Crystal & Case & Method & Remark & Result \\
\hline
low-density a-InGaZnO4 (ρ = 5.53 g/cm³) & O atom (neighbours Ga at 1.87 Å (which has 3 O), Ga at 1.91 Å (4 O), In at 2.29 Å (6 O), In at 2.46 Å (6 O); 2.96 Å from the defect) at an O vacancy (charge +1; the missing O was bonded to 2 Ga and 2 Zn; nearest metals Zn at 1.8 Å, Ga at 2.1 Å, Ga at 2.4 Å, Zn at 2.6 Å and Ga at 3.1 Å) & LAK on r2SCAN geometries & not checked against measurements; a learned potential made the glass; this form is never the stable one in HSE06 & A_iso(¹⁷O) -29.6 MHz; smallest-magnitude principal component of the oxygen-17 hyperfine interaction -20.3 MHz; intermediate-magnitude principal value of the ¹⁷O hyperfine tensor -20.6 MHz; ¹⁷O HFC tensor principal value of greatest magnitude -47.9 MHz \\
*Al(CH3)2ClF → *Al(CH3)ClF + *CH3 on the Al-terminated (110) facet of Al3Ta & - & RPBE//rev-vdW-DF2 & - & activation barrier relative to the adsorbed reactant 1.14 eV \\
the gas-phase reaction ZnF2 → ZnF + F & - & r2SCAN-D4//PBE0-D3(BJ) & - & 298 K enthalpy of reaction 494.9 kJ/mol \\
the second transition state in the aqueous cleavage of the Si-N bond of Si(NH2)2F-NHSiH3 (a cluster model of silicon nitride) by water (helped by F⁻) & 3 further explicit waters, etchant at 1 mol/L, associative path; at this point: 2 H transfers & ωB97M-V/SMD//B3LYP-D4 & - & Wiberg index of the scissile Si–N bond to the leaving group 0.74; q_IAO(central Si) 1.79 e; charge of the departing N atom in the intrinsic atomic orbital basis -1.18 e \\
(401)[010] STGB in rutile SnO2 & - & r²SCAN & not checked against measurements; a lower structure may exist & ideal fracture energy referenced to plain, relaxed crystal surfaces 1.95 J m⁻² \\
SiO2/Si0.75Ge0.25(001) strained to Si & Si atom (bonded to 1 F at 1.58 Å and 3 O at 1.58 to 1.62 Å; bonded to the added F; 4.4 Å into the amorphous SiO2 from the interface) at an O vacancy with added F (charge 0; spin moment 1 μB; 3.8 Å into the amorphous SiO2 from the interface) in a stack & r2SCAN ΔSCF on HSE06 geometries & atoms' shifts narrowly missed their lab check; one small model of the interface; the alloy is an ordered stand-in; the mean of any spin-split line; the frozen core made Si's shifts 12% too large in test molecules; includes this model's interface dipole & Si 2p core-level shift relative to the mean binding energy inside defect-free Si0.75Ge0.25 4.49 eV \\
the gas-phase dissociation Nb(SH)5 → Nb(SH)4 + SH & - & ωB97M-V//ωB97X-D3(BJ) & not checked against measurements & bond dissociation energy D_0 1.84 eV \\
a 5-atom Cu cluster on Ta(110) & lowest form found, unreacted with the surface & PBEsol & the same calculation in r2SCAN+rVV10 missed its lab check & energy gain per atom on clustering of isolated adatoms (positive if clustering is favourable) 0.13 eV; energy required to detach a single atom from the cluster onto the bare surface as an isolated adatom 0.19 eV; formation energy per metal atom (reference: bulk metal) -0.05 eV; cluster binding energy per atom with respect to atoms in vacuum (> 0 if bound) 4.12 eV; energy to split into supported clusters of 3 and 2 atoms 0.21 eV \\
clean Mo(110) & surface Mo atom (bonded to 10 Mo, and to Cl and Al of the adsorbate; level with the adsorbate-free surface's top heavy atom) beside intact adsorbed AlMe2Cl, areal coverage of 0.89 per square nanometer & PBEsol ΔSCF on r2SCAN+rVV10 geometries & its lab check passed, but had no case like this; at best metastable, as a reacted form is lower & Fermi-referenced Mo 3d5/2 XPS binding energy calibrated to a single measured peak 227.70 eV; Mo 3d5/2 binding energy shift relative to the substrate peak -0.20 eV \\
Ga on Ta's site in amorphous Ta36Si14N50 & mean over sites & RPBE on r2SCAN geometries & not checked against measurements; a learned potential made the glass; only 1 site gave a value & E_sub (vs. bulk Ga and bulk Ta) 1.33 eV \\
α-cristobalite SiO2(101) with 4.9 single silanols per nm² & C atom (in a molecule with no bond to the surface; bonded to 3 H and C; one of 4 alike) of intact adsorbed Si(OEt)4, coverage 0.61 per nm² & PBEsol ΔSCF on r2SCAN+rVV10 geometries & its lab check passed, but had no case like this & C 1s XPS peak position on a binding-energy scale zeroed at the adsorbate-free surface's vacuum level and calibrated with one measured line 290.61 eV \\
nonpolar layered hexagonal Al0.75Sc0.25N with its layers held flat and magnesium substituting for 4.17% of the cations and oxygen for 4.17% of the anions & relaxed lattice parameters and positions (zero stress), one Al34Sc12Mg2N46O2 SQS, no configurational averaging & HSE06 on r2SCAN+rVV10 geometries & not checked against measurements & ΔE vs. wurtzite (B4) 107.7 meV per formula unit \\
fluorosilicate glass (SiOF) with 7% F (modelled as Si36F8O68) & one Kr atom, at one cell's lowest site, centred 3.19 Å from the nearest atom of the undisturbed glass, closest contact Kr to O 3.27 Å & rev-vdW-DF2 on r2SCAN+rVV10 geometries & not checked against measurements; the glass is a bond-switching model & incorporation energy E_inc (free-gas reference, negative means bound) -0.25 eV \\
tetragonal perovskite TiBaO3 & substitutional tantalum impurity at the barium site & r²SCAN & the perfect host is probably unstable at 0 K & nearest-neighbor Ta-O distance (charge state +3) 1.91 angstrom; off-centre displacement of the Ta atom at charge +3 0.96 angstrom; nearest-neighbor Ta-O distance (charge state +2) 1.92 angstrom; off-centre displacement of the Ta atom at charge +2 0.98 angstrom \\
alpha-Al2O3 & fluorine interstitial & r2SCAN with HSE06 band edges & a lower state may be missing & minimum stable charge state -1 e \\
t-HfO2 & substitutional chromium impurity at the hafnium site & DD-RSH-CAM & this charge state isn't settled & nearest-neighbor Cr-O distance (charge state -1) 1.95 angstrom; off-centre displacement of the Cr atom at charge -1 0.35 angstrom; nearest-neighbor Cr-O distance (charge state -2) 2.08 angstrom; off-centre displacement of the Cr atom at charge -2 0.21 angstrom; nearest-neighbor Cr-O distance (charge state -4) 2.05 angstrom; off-centre displacement of the Cr atom at charge -4 0.30 angstrom \\